DFT results

Formula; Symmetry; Case; Method; Theoretical lowest direct bandgap [eV]
AgInAt4; I-4; +1.6% biaxial strain in the (001) plane; GGA-PBEsol; 1.093
zircon-type CaCrO4; -; pressure: 10 GPa; B3LYP; 3.876